Relaxed structures from a DFT study of Al on B's site next to Si on B's site in BN (P63/mmc); at the measured lattice

They can include metastable forms, forms that only their symmetry keeps from distorting, and reference structures, such as a clean host or a free molecule. Many lattices were held, and may come from another functional. Learned potentials proposed many of the starting structures, and made any amorphous part.

A supercell with the defect (1 Al, 82 B, 84 N and 1 Si atoms, net moment 1 μB), relaxed in HSE06:
168
Lattice="-8.764 6.5056 -6.661 -8.764 6.5056 6.661 8.764 6.5056 -6.661" pbc="T T T"
N 0.037 11.622 -11.655
B -1.214 12.352 -11.63
N -1.221 13.791 -11.61
N 2.502 10.117 -8.355
B -0.006 11.559 -8.351
B -6.259 9.392 -8.344
B -3.757 9.389 -8.337
B -1.256 9.39 -8.333
B 1.248 9.394 -8.338
B 3.754 9.396 -8.346
N -5.008 10.114 -8.346
N -2.505 10.113 -8.344
N -0.003 10.114 -8.343
B -5.008 11.559 -8.342
B -2.507 11.558 -8.341
N -6.26 12.284 -8.341
N -3.757 12.282 -8.331
N -1.254 12.283 -8.337
B -6.259 13.729 -8.342
B -3.757 13.728 -8.313
B -1.257 13.728 -8.322
N -5.009 14.451 -8.315
N -2.506 14.45 -8.296
B -5.008 15.897 -8.302
N -6.26 16.621 -8.328
B -9.89 14.528 -5.283
N -9.962 15.978 -5.197
N -6.227 5.096 -4.994
N -3.733 5.088 -4.986
N -1.238 5.082 -4.983
N 1.264 5.083 -4.983
N 3.761 5.133 -4.962
N 6.301 5.143 -4.984
B -7.476 5.822 -4.992
B -4.98 5.812 -4.994
B -2.485 5.805 -4.991
B 0.013 5.799 -4.982
B 2.507 5.823 -4.956
B 5.03 5.839 -4.962
N -2.49 7.25 -4.993
N 0.003 7.243 -4.984
N -7.476 7.263 -4.993
N -4.981 7.257 -4.996
N 2.502 7.26 -4.955
B -8.726 7.984 -4.973
B -6.229 7.981 -5.001
B -3.734 7.976 -5.01
B -1.242 7.969 -4.995
B 1.248 7.966 -4.973
B 3.758 7.973 -4.957
N -8.715 9.419 -4.96
N -6.224 9.424 -5.001
N -3.737 9.419 -5.008
N -1.251 9.413 -5.002
N 1.233 9.403 -4.978
N 3.743 9.406 -4.984
B -7.469 10.149 -4.975
B -4.98 10.148 -5.01
B -2.492 10.143 -5.009
B -0.008 10.136 -4.991
B 2.478 10.115 -4.983
N -7.442 11.594 -4.968
N -4.972 11.592 -5.006
N -2.496 11.587 -5.004
N -0.023 11.58 -4.988
B -6.209 12.323 -4.984
B -3.733 12.318 -5.002
B -1.256 12.313 -4.99
N -8.684 13.779 -4.958
N -6.211 13.769 -4.96
N -3.733 13.763 -4.99
N -1.253 13.758 -4.979
B -7.452 14.501 -4.958
B -4.973 14.492 -4.977
B -2.491 14.486 -4.983
N -7.471 15.949 -4.996
N -4.977 15.937 -4.978
B -8.722 16.684 -5.047
B -6.226 16.663 -4.988
N 5.026 7.279 -4.944
B 6.281 8.002 -4.933
B -9.963 10.134 -4.87
B -8.676 12.319 -4.899
N -9.877 11.549 -4.743
Si -11.277 12.509 -4.613
N -2.505 5.78 -1.752
N -1.25 7.952 -1.789
B -1.246 9.398 -1.766
N -2.505 10.121 -1.768
B -2.503 2.891 -1.684
B 0.002 2.889 -1.68
N -3.757 3.614 -1.697
N -1.252 3.613 -1.689
N 1.252 3.61 -1.682
B -6.269 5.053 -1.717
B -3.755 5.054 -1.724
B -1.248 5.055 -1.721
B 1.254 5.056 -1.69
N -7.515 5.779 -1.707
N -5.011 5.781 -1.734
N 0 5.78 -1.713
B -7.524 7.222 -1.711
B -5.04 7.211 -1.693
B -2.472 7.21 -1.68
B 0.006 7.224 -1.745
N -8.767 7.946 -1.674
N -6.266 7.95 -1.735
N 1.252 7.948 -1.711
B -6.269 9.4 -1.72
B -3.758 9.433 -1.711
B 1.254 9.395 -1.707
N -7.514 10.117 -1.675
N -5.012 10.122 -1.746
N 0 10.118 -1.738
B -15.023 11.562 -1.663
B -5.011 11.575 -1.716
B -2.503 11.574 -1.733
B 0.002 11.566 -1.711
N -6.262 12.288 -1.677
N -3.757 12.289 -1.708
N -1.252 12.288 -1.71
B -13.771 13.73 -1.65
B -6.262 13.736 -1.664
B -3.756 13.738 -1.681
B -1.251 13.735 -1.684
N -15.023 14.452 -1.675
N -7.514 14.454 -1.652
N -5.009 14.457 -1.67
N -2.504 14.457 -1.675
B -11.269 9.391 -1.603
B -8.768 9.393 -1.645
N -12.521 10.113 -1.598
N -10.016 10.112 -1.587
B -12.521 11.559 -1.569
B -10.016 11.559 -1.555
B -7.515 11.566 -1.65
N -13.771 12.283 -1.627
N -8.764 12.284 -1.598
B -11.27 13.725 -1.616
B -8.767 13.731 -1.628
N -12.52 14.45 -1.64
N -10.018 14.45 -1.635
N -3.763 7.956 -1.496
N -11.268 12.276 -1.505
Al -3.765 8.006 0.573
N -2.231 7.249 0.953
N -5.137 7.159 1.3
N -3.731 9.619 1.26
B -5.111 5.757 1.514
B -6.293 7.955 1.518
N -6.24 9.424 1.539
B -4.991 10.209 1.516
B -2.466 10.223 1.47
N -3.856 5.047 1.599
B -7.49 10.14 1.639
B -3.772 3.625 1.68
N -6.331 5.04 1.65
B -7.55 5.797 1.663
N -7.544 7.247 1.67
B -8.773 7.977 1.683
N -11.249 9.425 1.683
N -8.751 9.423 1.671
B -12.495 10.149 1.68
B -9.998 10.144 1.679
N -2.485 2.938 1.752
N -7.512 5.779 4.977
B -7.511 7.226 4.982
N -8.764 7.949 4.985
